Computed values

Calculations on FrKAg2Te2 [P-3m1] with HSEsol yield a mean atomic volume of 34 Å3/atom.